First-principles data

RhIn₂Na₃O₆ (C2/m) by r2SCAN -> electron mass (along b) 0.39 m_e, electron mass (at 6° from a) 0.40 m_e, electron mass (at 6° from the normal to the ab plane) 0.42 m_e